Computed values

a free-standing (100) film of 6 cation layers cut from polar orthorhombic (Pca21) ZrO2 (polar axis c, 1×2 cell, bare, doped with 1 Si for Zr per 51 Å² cell, dopants in the outermost cation layer) was studied in one-shot HSE06 on r2SCAN+rVV10 orbitals and geometries (remark: the same calculation in r2SCAN+rVV10 missed its lab check; includes the doped film's leaving its phase with the dopants in the middle), where its dopant segregation energy referenced to the film's central layers (negative when segregation is favoured) equals -0.618 eV per Si.